Computed values

Ti(N(CH3)2)2Cl2 adsorbed on Al-terminated γ-TiAl(110) precovered with 19.0 Ti per nm², 1.37 nm² of surface per periodic cell | rev-vdW-DF2 (remark: the surface itself rearranges; the layer rearranges into a lower form than its reference; an adsorbed state may be short-lived; it may split as it lands) | shortest bond from adsorbate Ti to surface Ti 2.72 Å | shortest bond from adsorbate C to surface Ti 2.43 Å | shortest bond from adsorbate H to surface Ti 2.10 Å | shortest bond from adsorbate N to surface Ti 2.15 Å | shortest bond from adsorbate Cl to surface Ti 2.44 Å | Ti-N bond length within the adsorbate 2.41 Å